Computed values

InGaZnO4 with an amorphous structure, Ga atom (bonded to 4 O and 1 H; to 4 O without the defect; 1.90 Å from the defect) at interstitial H (charge -1; as H on metal; nearest metals Zn at 1.6 Å, Ga at 1.9 Å, Zn at 2.7 Å, Zn at 3.0 Å and Zn at 3.6 Å) by LAK on r2SCAN geometries (remark: such values missed their lab check; a learned potential made the glass; usually not the lowest form at this charge) → ⁷¹Ga quadrupole coupling C_Q (eQV_zz/h) -23.9 MHz
amorphous indium-gallium oxide (3:1 In:Ga), Ga atom (bonded to 4 O; 3.62 Å from the defect) at interstitial H (charge -1; as a hydroxyl; nearest metals In at 2.4 Å, In at 2.5 Å, In at 2.6 Å, Ga at 2.9 Å and In at 2.9 Å) by HSE06 on r2SCAN geometries (remark: such values missed their lab check; a learned potential made the glass; it may ionize in a larger cell; metals trap two of the electrons, and in HSE06 such forms are almost never as stable as charge +1) → ⁷¹Ga quadrupole coupling C_Q (eQV_zz/h) 23.8 MHz
Ga2O3 with an amorphous structure, Ga atom (bonded to 5 O at 1.89 to 2.06 Å), defect-free, melt-quenched sample 1 by r2SCAN with semicore states (remark: such values missed their lab check; a learned potential made the glass) → ⁷¹Ga quadrupole coupling C_Q (eQV_zz/h) -7.1 MHz
amorphous phase of In-Ga-Zn-O with 2:1:1 cation stoichiometry, Ga atom (bonded to 4 O; 3.05 Å from the defect) at interstitial H (charge -1; as a hydroxyl; nearest metals Ga at 2.5 Å, Ga at 2.6 Å, In at 2.8 Å, Ga at 3.1 Å and Ga at 3.1 Å) by HSE06 on r2SCAN geometries (remark: such values missed their lab check; a learned potential made the glass; it may ionize in a larger cell; metals trap two of the electrons, and in HSE06 such forms are almost never as stable as charge +1; includes a lasting rearrangement of the glass; the sign means little, as η is near 1) → ⁷¹Ga quadrupole coupling C_Q (eQV_zz/h) -11.1 MHz
amorphous phase of In-Ga-Zn-O with 4:1:1 cation stoichiometry, Ga atom (bonded to 4 O; 3.72 Å from the defect) at an O vacancy (charge +2; the missing O was bonded to 3 In and 1 Zn; nearest metals In at 2.4 Å, In at 2.4 Å, In at 2.5 Å, Zn at 2.5 Å and Zn at 3.2 Å) by r²SCAN (remark: such values missed their lab check; a learned potential made the glass) → ⁷¹Ga quadrupole coupling C_Q (eQV_zz/h) -19.4 MHz, EFG asymmetry parameter η 0.76
amorphous phase of In-Ga-Zn-O with 1:4:1 cation stoichiometry, Ga atom (bonded to 4 O; 2.57 Å from the defect) at interstitial H (charge +1; as a hydroxyl; nearest metals In at 2.4 Å, Ga at 2.5 Å, Ga at 2.6 Å, Ga at 2.8 Å and Ga at 3.0 Å) by LAK on r2SCAN geometries (remark: such values missed their lab check; a learned potential made the glass; the sign means little, as η is near 1) → ⁷¹Ga quadrupole coupling C_Q (eQV_zz/h) 16.6 MHz
amorphous phase of In-Ga-Zn-O with 4:2:3 cation stoichiometry, Ga atom (bonded to 4 O; 3.76 Å from the defect) at an O vacancy holding two H (charge 0; as two H on metals; the missing O was bonded to 2 In and 2 Ga; nearest metals Ga at 1.7 Å, Ga at 2.2 Å, In at 2.4 Å, In at 2.4 Å and Zn at 3.6 Å) by LAK on r2SCAN geometries (remark: such values missed their lab check; a learned potential made the glass) → ⁷¹Ga quadrupole coupling C_Q (eQV_zz/h) -6.3 MHz